DFT results

1. Y3Zn2Al3 in Cmcm, neutral Y vacancy (next to 5 Al, 6 Y and 4 Zn), 48-atom cell: HSE12 density of states within about 0.4 eV of the Fermi level 0.410 states/eV per atom